DFT results

corundum-type In2O3 in R-3c; r2SCAN+D3(BJ) (remark: doubtful: it includes the strain energy of another functional's geometry); E_f: -1.89 eV atom⁻¹ [lab value: formation enthalpy = -925.92 kJ/mol (α, 298 K)]
BaCaMnF6 in Aea2, orthorhombic; PBE+U; E_f: -3.76 eV atom⁻¹
Ge2Sc2Te5 in P-3m1, trigonal; PBE (remark: doubtful: it includes the strain energy of another functional's geometry); E_f: -0.68 eV atom⁻¹
AlBN2 in P3m1, trigonal; PET-OMat-S+D3(BJ) (machine-learned potential); E_f: -1.09 eV atom⁻¹
CaCdF4 in P4/nmm, tetragonal; LDA (remark: doubtful: it includes the strain energy of another functional's geometry); E_f: -2.96 eV atom⁻¹
Hf3SnSSe7, ultrathin sheet; PBEsol; E_f: -1.07 eV atom⁻¹
PbZnF4 in Cmc21, orthorhombic; PBEsol; E_f: -2.31 eV atom⁻¹
Pb2GeSi5 in Cm, monoclinic; PBEsol; E_f: 0.29 eV atom⁻¹
MoReS4, ultrathin sheet; PBE; E_f: -0.58 eV atom⁻¹
SbO2Br in P4/mmm; r2SCAN (remark: doubtful: it includes the strain energy of another functional's geometry); E_f: -0.88 eV atom⁻¹
Zn2SSe in P-4m2, tetragonal; LDA (remark: doubtful: it includes the strain energy of another functional's geometry); E_f: -0.77 eV atom⁻¹
YNbCoZn in Amm2, orthorhombic; revPBE (remark: doubtful: it includes the strain energy of another functional's geometry); E_f: 0.05 eV atom⁻¹
SrHCl in P63/mmc, hexagonal; PET-OMAD-S (machine-learned potential); E_f: -1.58 eV atom⁻¹
CuAg2AuSn2 in P-3m1; PET-OMat-S (machine-learned potential); E_f: 0.08 eV atom⁻¹
VNbO4 in P21, monoclinic; r2SCAN; E_f: -2.81 eV atom⁻¹
Ba2Zr2Ti3O12 in R-3, rhombohedral; r2SCAN (remark: doubtful: it includes the strain energy of another functional's geometry); E_f: -3.44 eV atom⁻¹
PbGe11 in P3m1; PBEsol; E_f: 0.10 eV atom⁻¹
VMnP2S6 in C2; r2SCAN+rVV10 (remark: doubtful: it includes the strain energy of another functional's geometry); E_f: -0.80 eV atom⁻¹
ZrTiSiGe in Pm, monoclinic; PBE (remark: doubtful: it includes the strain energy of another functional's geometry); E_f: -0.50 eV atom⁻¹
HfTeF2 in P4/mmm, tetragonal; MS2; E_f: -2.35 eV atom⁻¹
Ge6S3SeTe2 in C2/m, monoclinic; r2SCAN; E_f: -0.07 eV atom⁻¹
CsTlHfF6 in P3m1; WC; E_f: -3.41 eV atom⁻¹
Zr5SiN8 in F-43m; PET-OMat-S (machine-learned potential); E_f: -1.40 eV atom⁻¹
NbSi2C2Sn in P3m1, trigonal; PBEsol; E_f: 0.41 eV atom⁻¹